According to SevenNet-l3i5 (machine-learned potential), the V_Mg× defect in magnesia [Fm3̄m] (32-atom supercell, O-rich conditions) has a defect formation energy of 2.60 eV. At the r²SCAN level, the Inᵢ× defect in AlInTi₆C₂ [P4/mmm] (supercell size: 30 atoms, reference: pure elements) (remark: doubtful: it includes the strain energy of another functional's geometry) shows a defect formation energy of 5.05 eV. At the r²SCAN level, a neutral Bi interstitial in YPtBi [F-43m] (24-atom cell, from the pure elements) shows a defect formation energy of 4.37 eV. According to WC, the V_W× defect in α-tungsten(VI) oxide [P4/nmm] (32-atom supercell, O-rich conditions) (remark: doubtful: it includes the strain energy of another functional's geometry) has a defect formation energy of 8.39 eV. At the PBE+D3(BJ) level, the Seᵢ× defect in Pt₂Sn₂SSe₇ [P3m1] (supercell size: 36 atoms, reference: pure elements) shows a defect formation energy of 1.66 eV. According to PET-OMat-S (machine-learned potential), the Ni_Fe× defect in Ni₄PdCoFe₂ [Pmmm] (supercell size: 32 atoms, reference: pure elements) has a defect formation energy of 0.38 eV. At the PET-OMat-S+D3(BJ) (machine-learned potential) level, the Ge_Si× defect (site 1 of 3) in Ge₃Si₃N₈ [Pm] (supercell size: 28 atoms, reference: pure elements) shows a defect formation energy of 2.42 eV. According to WC, a neutral Ru vacancy (site 1 of 3) in Ru5CuAl6 [Cmmm] (24-atom cell, from the pure elements) (remark: doubtful: it includes the strain energy of another functional's geometry) has a defect formation energy of 1.75 eV. According to GGA-PBEsol, the Hᵢ× defect in iridium dioxide [P4₂/mnm] (24-atom supercell, O-rich conditions) has a defect formation energy of 0.14 eV. According to LDA, the V_H× defect in rock-salt rubidium hydride [Fm3̄m] (32-atom supercell, H-rich conditions) (remark: doubtful: it includes the strain energy of another functional's geometry) has a defect formation energy of 0.81 eV. According to SevenNet-l3i5 (machine-learned potential), the Zr_Hf× defect (site 1 of 2) in Hf₃ZrO₈ [P2/m] (supercell size: 24 atoms, reference: pure elements) has a defect formation energy of 0.74 eV. At the GGA-PBEsol level, a neutral N vacancy (site 1 of 2) in beta-Ge3N4 [P63/m] (28-atom cell, N-rich) (remark: doubtful) shows a defect formation energy of 2.56 eV. At the r²SCAN level, the Sb_Ge× defect in a sheet of GeSb₂Se₂Te₂ (supercell size: 28 atoms, reference: pure elements) shows a defect formation energy of 0.38 eV. According to GGA-PBE, the Cᵢ× defect in Al₉CuAgIr [P4mm] (supercell size: 24 atoms, reference: pure elements) (remark: doubtful: it includes the strain energy of another functional's geometry) has a defect formation energy of 1.06 eV. According to GGA-PBEsol, the In_Tl× defect (site 2 of 2) in InTlN₂ [P3m1] (supercell size: 32 atoms, reference: pure elements) has a defect formation energy of -1.73 eV. According to MACE-MPA-0 (machine-learned potential), the V_Ge× defect (site 1 of 2) in ZrHfGe₂O₈ [I4̄] (supercell size: 24 atoms, reference: pure elements) has a defect formation energy of 10.35 eV. According to LDA, the V_Sc× defect in BiScO₂S [P6̄m2] (supercell size: 30 atoms, reference: pure elements) (remark: doubtful: it includes the strain energy of another functional's geometry) has a defect formation energy of 10.66 eV. According to rev-vdW-DF2, the V_Nb× defect in WNbTe₄ [P6̄m2] (supercell size: 24 atoms, reference: pure elements) has a defect formation energy of 2.48 eV. At the GGA-PBEsol level, the Al_Cu× defect in Al₄CuAu [Cccm] (supercell size: 36 atoms, reference: pure elements) shows a defect formation energy of 0.55 eV. At the PET-OMat-S (machine-learned potential) level, the V_Si× defect (site 2 of 4) in Pd₂TiZrSi₄ [Pm] (supercell size: 32 atoms, reference: pure elements) shows a defect formation energy of 0.84 eV. According to SevenNet-0 (machine-learned potential), a neutral Sb vacancy in breithauptite (NiSb) [P63/mmc] (48-atom cell, Sb-rich) has a defect formation energy of 1.64 eV. According to PET-OMat-S+D3(BJ) (machine-learned potential), the V_As× defect (next to 2 Ga and 2 In) in Ga₃InAs₄ [Amm2] (supercell size: 32 atoms, reference: pure elements) has a defect formation energy of 1.83 eV. According to PBE+D3(BJ), the Sᵢ× defect in Pt₂SSe₃ [P3̄m1] (supercell size: 36 atoms, reference: pure elements) has a defect formation energy of 1.50 eV. According to PBE+D3(BJ), a neutral Ca interstitial in Ca2Mg4AsN3 [Cm] (50-atom cell, from the pure elements) (remark: doubtful: it includes the strain energy of another functional's geometry) has a defect formation energy of 1.60 eV. At the PET-OMat-S (machine-learned potential) level, the V_Ga× defect in AlGaIn₂O₆ [R3] (supercell size: 40 atoms, reference: pure elements) shows a defect formation energy of 8.27 eV. At the PBEsol+D3(BJ) level, the V_Te× defect (site 2 of 5) in Te₅Se₇ [P1] (36-atom supercell, Se-rich conditions) (remark: doubtful: it includes the strain energy of another functional's geometry) shows a defect formation energy of 1.22 eV. According to r²SCAN, a neutral As-on-Ga antisite (next to 4 As) in In2Ga2As3Sb [Pm] (32-atom cell, from the pure elements) has a defect formation energy of 1.90 eV. According to LDA, a neutral N vacancy (next to 3 Mo and 3 W) in WMo3N4 [P-6m2] (32-atom cell, from the pure elements) (remark: doubtful: it includes the strain energy of another functional's geometry) has a defect formation energy of 2.96 eV. According to GGA-PBEsol, the In_Ga× defect in GaInN₂ [R3m] (supercell size: 28 atoms, reference: pure elements) has a defect formation energy of 0.94 eV. At the GGA-PBE level, the Vac_Mo× defect in MoVN₂ [P6₃/mmc] (supercell size: 32 atoms, reference: pure elements) shows a defect formation energy of 1.52 eV. According to GGA-PBE, the V_Si× defect in orthorhombic magnesium silicon nitride (supercell size: 32 atoms, reference: pure elements) (remark: doubtful: it includes the strain energy of another functional's geometry) has a defect formation energy of 11.35 eV. According to GGA-PBEsol, the V_Ni× defect in NiPtFeMn [P4mm] (supercell size: 32 atoms, reference: pure elements) has a defect formation energy of 1.86 eV.